Calculated properties

Q: What does r2SCAN with HSE06 band edges give for Cl on O's site in ZrO2 in P42/nmc (in the growth that favours it most) (remark: further charges may be stable)?
A: The formation energy at the VBM for charge state +1 is -1.57 eV and the formation energy at the VBM for charge state 0 is 3.62 eV.

Q: What does HSE06 give for an interstitial H atom in Ag2Al2TeSe3 in C2?
A: The (+1/-1) CTL above the VBM is 1.24 eV and the (+1/-1) CTL below the CBM is 0.95 eV.

Task: estimate the r²SCAN result for Ca and Si on each other's sites in orthorhombic inverse perovskite Ca3SiO in Pnma (charge: 0).
Answer: formation energy of a close antisite pair 8.39 eV

Q: What does r2SCAN+rVV10 with HSE06 band edges give for Mg substituting for Sc in Cs2LiScCl6 in R-3m (site 3a at 0 0 0, in the growth that favours it most) (remark: further charges may be stable)?
A: The defect formation energy E^f for a mid-gap Fermi level is -0.20 eV.